Formula  Symmetry  System  expt.  Method  Remark  Result
PtAu3  Pmmm  neutral Pt-on-Au antisite (next to 8 Au and 4 Pt), 32-atom cell, Pt-rich  -  AM05  doubtful: it includes the strain energy of another functional's geometry  formation enthalpy 0.3 eV
orthorhombic BaSrGa4Te8  C222  -  -  DFT (r2SCAN)  -  CBM effective mass 0.26 m_e
tetragonal Cs3TaO4  I-42m  (100)-oriented surface, d_slab = 6.1 Å  -  DFT-PBEsol  -  electron affinity (EA) 0.9 eV
orthorhombic Al2BAs3  Imm2  (010)-oriented surface, d_slab = 11.4 Å  -  hybrid DFT (HSE06)  -  mean NN distance 2.224 Å; slab thickness d between the centres of the outermost atoms 9.601 Å; shortest interatomic distance d_min 2.101 Å
rhombohedral RuPt2Al4  R-3m  silver substitutional on platinum (Ag_Pt), 1 out of 8  -  hybrid DFT (HSE06)  doubtful  DOS near EF (about ±0.4 eV) 0.177 states/eV per atom
In7GaP8  Cm  As substituting for P (site 5 of 8), 1 in 16  -  DFT (r2SCAN)  -  calculated largest Eg near the Fermi energy 0.966 eV; calculated HOMO-LUMO gap 0.966 eV
monoclinic Li3ScBi2  C2/m  -  -  DFT (r2SCAN)  -  calculated band gap 0.0 eV
CaMnRhP2  I-4m2  (100) surface, 5.9 Å film  -  DFT-PBEsol  doubtful  total magnetic moment per atom 0.2 μB/atom
Ag6ZnGa  P4/mmm  neutral H interstitial, 32-atom cell  -  DFT (r2SCAN)  -  max. displacement of host atoms 0.155 Å
Ba2SrV3O9  P-3m1  -  -  r2SCAN+D3(BJ)  doubtful: it includes the strain energy of another functional's geometry  heat of formation -3.0 eV per atom
orthorhombic Hf6CoPd2  Amm2  -  -  PET-OMat-S (machine-learned potential)  -  volume per atom 19 Å³/atom
Rh2O3  Pbcn  (100) surface, 14.5 Å film  -  SCAN+rVV10  -  electron affinity (EA) 3.9 eV
Mg2CdZnO4  Cmmm  -  -  PBEsol+U  doubtful: it includes the strain energy of another functional's geometry  mixing enthalpy with respect to Cmmm Cd3ZnO4 and Cmmm Mg3ZnO4 55.07 meV per atom
PbSnPo2  R-3m  (11-20) surface, 9.2 Å film  -  BEEF-vdW  -  valence band maximum below the vacuum level 4.6 eV
trigonal Mo2CoNi2Si4  P-3m1  (11-20)-oriented surface, d_slab = 3.8 Å  -  DFT-PBEsol  -  DOS near EF (about ±0.2 eV) 0.947 states/eV per atom
Y2Pt6P  R-3m  (0001) surface, 11.3 Å film  -  HSE03  doubtful: it includes the strain energy of another functional's geometry  surface energy γ 1.0 J/m²
Ga-III  I4/mmm  (110) surface, 9.9 Å film  Ga (Cmce): mean surface energy 0.77 J/m² (293 K)  hybrid DFT (HSE06)  doubtful: it includes the strain energy of another functional's geometry  surface energy γ 0.6 J/m²
triclinic Hf2S2SeTe  P1  nitrogen substitutional on sulfur (N_S) (site 2 of 4), 1 out of 8  -  rVV10  doubtful: it relaxed to a cell whose proportions differ from the given one's by over 8%  DOS near EF (about ±0.4 eV) 0.243 states/eV per atom
Be₃ZnSe₄  P4̄3m  boron-for-zinc substitution, 1 out of 8  -  DFT (LDA)  -  calculated largest Eg near the Fermi energy 2.560 eV; calculated HOMO-LUMO gap 0.000 eV
Cu3AsS4  P-43m  F substituting for S, 1 in 16  -  DFT (LDA)  -  substitutional energy -1.8 eV
trigonal Y3Au2Al3  P31m  cadmium substitutional on gold (Cd_Au), 1 out of 6  -  DFT-PBEsol  -  substitutional energy 1.4 eV
Sc6Si2Te3Se  P-1  neutral Te vacancy (site 2 of 2), 36-atom cell  -  DFT-PBEsol  -  DOS near EF (about ±0.4 eV) 0.437 states/eV per atom
trigonal LiLuTe2  P-3m1  (11-20)-oriented surface, d_slab = 6.3 Å  -  hybrid DFT (HSE06)  -  valence band maximum below the vacuum level 5.6 eV
monoclinic Pb4SnS4Se  C2  -  -  DFT (r2SCAN)  doubtful: the cell's symmetry or starting geometry may have kept it from a lower structure  calculated largest Eg near the Fermi energy 0.356 eV; calculated HOMO-LUMO gap 0.356 eV
tetragonal MgAg2SiS4  I-42m  (100)-oriented surface, d_slab = 5.5 Å  -  DFT (r2SCAN)  -  electron affinity (EA) 3.3 eV
NbW4Mo2  Fmm2  (100) surface, 7.9 Å film  -  DFT (r2SCAN)  -  DOS near EF (about ±0.2 eV) 0.818 states/eV per atom
rhombohedral Sr3Sc4O9  R3  tin substitutional on scandium (Sn_Sc) (site 2 of 4), 1 out of 8  -  EV93  doubtful: the moment doesn't fit the electron count, so bands are partly filled on this k-mesh  calculated largest Eg near the Fermi energy 2.171 eV; calculated HOMO-LUMO gap 0.000 eV
trigonal SrOs2O6  P-31m  (10-11)-oriented surface, d_slab = 10.2 Å  -  HISS+SOC  -  electron affinity (EA) 4.7 eV
Ba4Ca2SnGeTe8  C2/m  -  -  mBEEF  doubtful: it includes the strain energy of another functional's geometry  mixing enthalpy with respect to P2/m Ba2CaSnTe4 and P2/m Ba2CaGeTe4 2.188 meV per atom
orthorhombic AlSiP3  Pnma  (100)-oriented surface, d_slab = 8.8 Å  -  hybrid DFT (HSE06)  -  mean NN distance 2.247 Å; slab thickness d between the centres of the outermost atoms 7.608 Å; shortest interatomic distance d_min 2.157 Å
cubic Mg6Ga2N  Fm-3m  (111)-oriented surface, d_slab = 14.9 Å  -  DFT (r2SCAN)  -  mean NN distance 2.319 Å; slab thickness d between the centres of the outermost atoms 12.59 Å; shortest interatomic distance d_min 2.115 Å
orthorhombic Ti2CoNiSi2  Pmc21  neutral antisite cobalt on the nickel sublattice (Co_Ni), 24-atom supercell, elemental reference states  -  DFT-PBEsol  -  formation enthalpy 0.1 eV